Calculated properties

* SnAgPm₃S₇ [P6₃]: r2SCAN formation enthalpy -1.65 eV atom⁻¹
* Lu2(CN2)Br4 [C2/m]: r2SCAN optical permittivity ε_opt 3.40
* SnPb₂F₆ [I4/mmm]: r2SCAN+rVV10 theoretical density 7.12 g/cm3, E_coh per atom 4.15 eV atom⁻¹
* CuAl2 [P-62m]: r2SCAN calculated E_g 0.00 eV [measured: CuAl2 (CuAl2 type, I4/mcm): band gap = 0 eV (a metal, no gap)]
* CdAu₂Ti [Fm3̄m]: PBE calculated E_g 0.00 eV
* In₂SbP₃O₁₂ [P6₃]: r2SCAN net magnetization 0.00 μB per atom
* Ir₅Ni [P6̄m2]: r2SCAN+rVV10 largest principal plasma frequency 8.16 eV, plasma frequency anisotropy (ω_p,max − ω_p,min) 3.17 eV
* Zr2SiSb3 [P4/nmm]: r2SCAN+rVV10, from the optical spectrum Drude plasma frequency 3.16 eV